| crystal | case | method | remark | overall reaction energy, separated reactants to separated products [eV] |
|---|---|---|---|---|
| amorphous HfO₂ with 6.7×10¹⁴ OH/cm² | reaction [C4H9S]* + LaCp3 → C5H5* + [C4H9S]La(C5H5)2 (LaCp3 = tris(cyclopentadienyl)lanthanum) at a full inhibitor layer of butanethiol (bound by BuSH + OH* → C4H9S* + H2O; 3.3 per nm²), less one molecule per cell,, 1.19 nm² cell | HSE06-D3(BJ)//r²SCAN+rVV10 | not checked against measurements; one patch of a glass that a learned potential made | 2.17 |